* Ag2Ga3Al3 (R32): HSE DOS near E_F (about ±0.2 eV) 0.356 states/eV per atom